Computed values

According to r²SCAN+U, double perovskite La2NiTiO6 has a magnetic moment of 0.00 μB per atom.
At the r²SCAN+U level, Li8CoO6 [P63cm, hexagonal] shows a magnetic moment of 0.33 μB per atom.
According to r2SCAN, Mg6RuO8 [Fm-3m, cubic] has a magnetic moment of 0.00 μB per atom.
According to r2SCAN, Y2Cr2C3 [C2/m, monoclinic] has a magnetic moment of 0.00 μB per atom.
At the r²SCAN+U+rVV10 level, Al2TiCl8 [C2/c] shows a magnetic moment of 0.00 μB per atom.
At the r2SCAN level, CeBS3 [Pna21] shows a magnetic moment of 0.20 μB per atom.
According to r2SCAN, Ba2Cu2US5 [C2/m] has a magnetic moment of 0.20 μB per atom.
At the r²SCAN+U level, Ba2CeTaO6 [C2/m, monoclinic] shows a magnetic moment of 0.10 μB per atom.
According to r²SCAN+U, Sr3TiTaO7 [Imm2, orthorhombic] has a magnetic moment of 0.06 μB per atom.
According to r2SCAN, Ruddlesden-Popper SrGd2Al2O7 has a magnetic moment of 0.00 μB per atom.
According to r²SCAN+U, NiRhTaO6 [P42nm, tetragonal] has a magnetic moment of 0.00 μB per atom.
At the r²SCAN+U+rVV10 level, CsMnCl3 [R-3m] shows a magnetic moment of 0.00 μB per atom.
According to r2SCAN, NiTa3S6 [P6322] has a magnetic moment of 0.00 μB per atom.
At the r2SCAN level, GaCr3VSe8 [R3m, rhombohedral] shows a magnetic moment of 0.77 μB per atom.
At the r²SCAN+U level, 21R hexagonal perovskite Ba7Ca2Mn5O20 shows a magnetic moment of 0.00 μB per atom.
According to r²SCAN+U, LiLa4NiO8 [Cmmm, orthorhombic] has a magnetic moment of 0.00 μB per atom.
At the r²SCAN+U level, ZnCoCr4O8 [F-43m, cubic] shows a magnetic moment of 0.00 μB per atom.
According to r2SCAN, Sr2FeO4 [I4/mmm, tetragonal] has a magnetic moment of 0.55 μB per atom.